First-principles data

[rev-vdW-DF2] trigonal Ac₂SiI₂ (space group P3̄m1, trigonal), at the lattice parameters of Ac₂SiBr₂: elastic stiffness c44 = 34.20 GPa, ν (Hill average) = 0.334